Computed values

At the linear response in PBEsol level, orthorhombic BaIrIn2 (Cmcm, no. 63) shows an electron-phonon mass enhancement parameter λ of 0.41.
According to linear response in PBEsol, rhombohedral AgGa (R-3m, no. 166) has an electron-phonon mass enhancement parameter λ of 0.68.